DFT results

| Compound | Symmetry | Case | Theory | Remark | Result |
|---|---|---|---|---|---|
| alpha-Al2O3 | R-3c | Si on Al's site, charge +1, no free-carrier scattering, 1e20 defects/cm³, averaged over directions | r2SCAN + T-matrix and Boltzmann transport | this method missed its lab check on dopants that give free carriers; the defect's scattering is probably a little low | lattice thermal conductivity at 200 K 73.0 W/(m K); lattice thermal conductivity at 400 K 26.3 W/(m K); lattice thermal conductivity at 600 K 16.7 W/(m K) |
| Rh(111) surface | - | - | PBEsol | - | d-band centre of top-layer Rh relative to the Fermi level -1.87 eV |
| gas-phase dissociative electron attachment e⁻ + MoCp2(OMe)2 → MoCp(OMe)2 + Cp⁻ | - | - | ωB97M-V//ωB97X-D3(BJ) | not checked against measurements | thermochemical threshold energy at 0 K 0.44 eV |
| amorphous In-Ga-Zn-O (In:Ga:Zn = 3:2:1) | - | Ga atom (bonded to 5 O; to 6 O without the defect; 2.05 Å from the defect) at an O vacancy holding one H (charge +1; as H on metal; the missing O was bonded to 3 In and 1 Ga; nearest metals Ga at 2.1 Å, In at 2.2 Å, In at 2.3 Å, In at 2.6 Å and Zn at 3.6 Å) | r2SCAN | not checked against measurements; a learned potential made the glass; without the cell's charged background, about 0.2 eV higher per unit of positive charge; with the core hole its sign may differ | initial-state Ga 1s binding-energy shift (relative to its element's mean in the defect-free film) 0.07 eV; initial-state Ga 1s binding-energy shift (relative to the same atom without the defect) 0.34 eV |
| gas-phase dissociative electron attachment e⁻ + MnCp(NH2) → Mn(NH2)⁻ + Cp | - | - | PBE0-D3(BJ)//ωB97X-D3(BJ) | not checked against measurements | thermochemical threshold energy at 0 K 2.59 eV |
| layered hexagonal (held flat) Al0.75Sc0.25N with Ge on 12.5% of the cation sites and compensating vacancies on 4.17% of the cation sites | - | stress-free, one quasi-random Al28Sc12Ge6N48 cell | r2SCAN | not checked against measurements | energy relative to the wurtzite phase 163.3 meV per formula unit |
| CF₄ adsorbed on H-terminated Si(110), with one H on each top Si atom | - | coverage 0.80 × 10¹⁴ cm⁻², molecular state | r2SCAN+rVV10 | not checked against measurements | adsorption energy (negative if bound) -0.15 eV |
| dissociative electron attachment to gas-phase WOBr₄ yielding Br⁻ and WOBr₃ | - | - | r2SCAN-D4//ωB97X-D3(BJ) | not checked against measurements | thermochemical threshold energy at 0 K -0.96 eV |
| melt-quenched amorphous InGaZnO₄ (quench rate 270 K/ps) | - | O atom (neighbours Zn at 2.01 Å (which has 4 O), Zn at 2.06 Å (4 O), In at 2.21 Å (5 O), In at 2.22 Å (5 O)), defect-free, melt-quenched sample 8 | r2SCAN | not checked against measurements; a learned potential made the glass | initial-state O 1s binding-energy shift (relative to its element's mean in the defect-free film) 0.47 eV |
| GaN (wurtzite), Sr content 4.17% and Hf content 4.17% of cation sites | - | 0 GPa, Ga₄₄Sr₂Hf₂N₄₈ quasirandom supercell, single configuration, one polar domain | HSE06 | the same calculation in r2SCAN+rVV10 missed its lab check | piezoelectric constant d33 3.9 pm/V; piezoelectric constant d31 -1.8 pm/V; piezoelectric constant d15 -3.4 pm/V; piezoelectric constant d33,f of a clamped film (along c) 2.80 pm/V |
| hydrogen at the coincidence-lattice interface between the (001) faces of Mo and TiN | - | Γ = 1/0.79 atoms/nm², 8:9 interface supercell, twisted by 45°, TiN lattice strained -0.7% and -0.7% | PBEsol | the same calculation in r2SCAN missed its lab check; an idealized interface, with no sites tried inside the TiN | Rice-Wang change in the work of separation per solute atom (negative if embrittling) (solute on the TiN fracture surface) 0.68 eV |
| unsupported 6-cation-layer ZrO₂ (101) slab cleaved from the tetragonal P42/nmc phase | - | indexed on a 3.6 × 3.6 × 5.2 Å cell, 1×2 cell, bare, doped with 2 Y for Zr and 1 O vacancy per 91 Å² cell, dopants in the second cation layer | r2SCAN+rVV10 | not checked against measurements; the k-mesh can miss a band edge | ionisation energy (face near the dopants) 6.79 eV; ionisation energy (far face) 7.33 eV; electron affinity (face near the dopants) 2.39 eV; electron affinity (far face) 2.93 eV; computed band gap (counting any surface states) 4.40 eV |
| RuAl (CsCl structure) Σ3 (112)[1-10] STGB containing Ru substituted for Al | - | with 2.29 solute atoms per square nanometre | PBEsol + Landauer transport | the same calculation in r2SCAN missed its lab check on pure metals' clean boundaries; may not be converged | specific resistance added to the clean boundary's 0.455 fΩ m²; specific resistance 1.08 fΩ m²; mean electron reflection probability 59.6 %; Landauer conductance per area 0.5529 ×10¹⁵ S/m² |
| free pair of neutral germanium and technetium atoms | - | lowest-lying state found, classical elastic scattering, repulsive part of the interaction, vs. relative kinetic energy | scalar-relativistic r2SCAN | not checked against measurements | momentum-transfer cross section (at 100 eV) 4.34 Å²; momentum-transfer cross section (at 300 eV) 2.72 Å²; momentum-transfer cross section (at 1000 eV) 1.47 Å²; momentum-transfer cross section (at 3000 eV) 0.797 Å² |
| m-hafnia | - | Cu_{Hf} center, charge +1, spin 1, about C1 symmetry, nucleus: O with 3 Hf at 2.03 to 2.17 Å, 2.82 Å from the atom with the most spin | PBEsol on HSE06 geometries | a lower, rearranged state exists; the ground state is unsure | isotropic ¹⁷O hyperfine coupling a -1.18 MHz; axial ¹⁷O hyperfine coupling b (A∥ = a + 2b) -3.72 MHz; quadrupole coupling eQVzz/h of ¹⁷O 1.35 MHz; net spin on the atom (in its Voronoi cell) 0.047 electrons |
| HCOOH adsorbate on a distorted, bare cubic TaN(100) slab | - | coverage 0.65 × 10¹⁴ cm⁻², molecular state | r2SCAN+rVV10 in VASP | this method missed its lab check; the thin slab distorts; the surface is metastable, as it has a lower form; at best metastable, as a reacted form is lower in r2SCAN+rVV10 | adsorption energy (negative if bound) -1.90 eV |
| a free-standing (111) film of 6 cation layers cut from polar orthorhombic (Pca21) ZrO2 | - | polar axis c, 1×2 cell, with 2 × (OH⁻ added on the positive face and H⁺ added on the negative face) per 92 Å² cell | r2SCAN+rVV10 | not checked against measurements | mean bond length of O bound to 2 cations (at the polarization's negative face) 2.01 Å; mean Bader charge of O bound to 2 cations (at the polarization's negative face) -1.28 e; mean bond length of O bound to 3 cations (at the polarization's negative face) 2.16 Å; mean Bader charge of O bound to 3 cations (at the polarization's negative face) -1.34 e; mean bond length of O bound to 4 cations (at the polarization's negative face) 2.19 Å; mean Bader charge of O bound to 4 cations (at the polarization's negative face) -1.34 e |
| amorphous SiO2 with 4.1 OH per nm² | - | reaction O-H* + Mo(NMe2)4 → O-Mo(NMe2)3* + HNMe2 (Mo(NMe2)4 = tetrakis(dimethylamido)molybdenum) at a full inhibitor layer of (dimethylamino)trimethylsilane (bound by SiMe3(NMe2) + H* → SiC3H9* + C2H7N; 2.8 per nm²), 1.45 nm² cell, gas at 10 Pa | transition-state theory on HSE06-D3(BJ)//r2SCAN+rVV10 | not checked against measurements; from a constrained structure, not a true saddle; one patch of a glass that a learned potential made; the slab has a lower form; with estimated vibrations | Arrhenius activation energy of the reaction from the adsorbed state (250 °C) 2.69 eV; log10 of the rate constant of the reaction from the adsorbed state in s⁻¹ (250 °C) -16.1; log10 of the reverse rate constant in s⁻¹ (250 °C) 6.5; log10 of the reaction probability per collision (250 °C) -30.2 |
| N2O adsorbed on bare InP(110) | - | coverage 0.68 per nm², reacted: split into N2 (unbound) and O (on P), 1 N-O bond opened | ωB97M-V//r2SCAN+rVV10 | the same calculation in r2SCAN+rVV10 missed its lab check; other products may be lower | reactive adsorption energy from the gas (negative if exothermic) -2.68 eV |
| Sc₄Rh₇Ge₆ | Im-3m | structure optimized with r2SCAN | PBEsol | - | mean Fermi velocity 3.42 ×10⁵ m/s |
| LaF3(0001) | - | reaction La* + 3 F* + SiH4(g) → La vacancy + LaHF2(g) + SiH3F(g) at a top La atom (originally bonded to 9 F), 1.33 nm² cell | ωB97M-V//r2SCAN+rVV10 | r2SCAN+rVV10 missed its lab check on which materials etch | overall reaction energy per atom removed 7.80 eV |
| Mo-terminated A15 Mo3Al(001) / 2.7 O atoms per nm² / AlMo2-terminated A15 Mo3Al(001) junction | - | sequence from the lowest layer up, close-packed atomic rows parallel to each other | PBEsol | the same calculation in r2SCAN missed its lab check; an idealized interface | work of separation (at the weakest cut) 4.46 J/m² |
| organosilicate glass (SiCOH) with CH3/Si = 2/3 (Si₂₇C₁₈O₄₅H₅₄ model) | - | reaction Si-O + HF → Si-F + H-O of one molecule with one Si-O bond, one typical bond, r = 1.63 Å, θ(Si–O–Si) = 148°, nearest neighbors of attacked Si: 3 O and 1 C, of leaving O: 2 Si | PBE0-D3(BJ) on r2SCAN+rVV10 geometries | the glass is a bond-switching model | computed gap of the cell at Γ (before the molecule comes) 7.88 eV; computed gap of the cell at Γ (with the molecule beside it, before it reacts) 7.91 eV; computed gap of the cell at Γ (in the product) 8.00 eV |
| NiAl (nickel monoaluminide) | Pm-3m | step along [011] on the Al-terminated (100) surface, unreconstructed, one layer high, from the vicinal (5 -1 1) surface with terraces 10.1 Å wide, second lowest-energy edge termination in PBEsol at midway chemical potentials, whose least coordinated atom is Al with 6 neighbours, stoichiometric | LDA on rescaled PBEsol geometries | the same calculation in r2SCAN+rVV10 missed its lab check | step formation energy per period 402 meV; step formation energy per length 100.2 meV/Å |